Simulation summary

| crystal | symmetry | case | method | remark | result |
|---|---|---|---|---|---|
| Bi<sub>2</sub>Fe<sub>2</sub>CuAu | P-4m2 | - | PBE | - | electronic DOS in a window of about ±0.2 eV centered on the Fermi energy 0.898 states/eV per atom; spin polarization around the Fermi energy -53.18 %; maximum site-projected spin moment 2.544 Bohr magnetons |
| LiAgGa2Si2 | P-3m1 | at 6 GPa | SCAN | - | electronic DOS in a window of about ±0.2 eV centered on the Fermi energy 0.187 states/eV per atom |
| TiBiSc2O6 | R32 | on the lattice of TiYSc2O6 | SCAN | doubtful | electronic DOS in a window of about ±0.2 eV centered on the Fermi energy 0.189 states/eV per atom; spin polarization around the Fermi energy 69.04 % |
| Ru<sub>2</sub>Ta<sub>3</sub> | P4/mmm | P = 4.5 GPa | PBE | - | electronic DOS in a window of about ±0.2 eV centered on the Fermi energy 0.937 states/eV per atom |
| NbTi<sub>2</sub>N<sub>3</sub> | P-3m1 | (0001) plane strained biaxially by +2.4% | PBEsol | - | electronic DOS in a window of about ±0.2 eV centered on the Fermi energy 0.481 states/eV per atom |
| Ni<sub>3</sub>TiGeSi<sub>3</sub> | Pm | - | revPBE | - | electronic DOS in a window of about ±0.2 eV centered on the Fermi energy 0.539 states/eV per atom |
| MoTiN<sub>2</sub> | P-3m1 | cell parameters taken from WMoN<sub>2</sub> | PBEsol | - | electronic DOS in a window of about ±0.2 eV centered on the Fermi energy 0.250 states/eV per atom; average Fermi velocity 3.675 10⁵ m/s |
| FeInLi<sub>2</sub>O<sub>4</sub> | I-4m2 | [100]–[001] shear strain: +1.2% | LDA | - | electronic DOS in a window of about ±0.2 eV centered on the Fermi energy 0.561 states/eV per atom; spin polarization around the Fermi energy -74.78 %; maximum site-projected spin moment 2.393 Bohr magnetons; strain energy per atom 0.303 meV per atom; shear stress component 0.870 GPa |